Hf4Fe (No. 87), pressure: 6 GPa
functional: r²SCAN
lattice parameter along the a axis: 7.639 Å
c-axis lattice parameter: 3.203 Å
density ρ: 13.68 g/cc
average nearest-neighbor distance ⟨d_NN⟩: 2.696 Å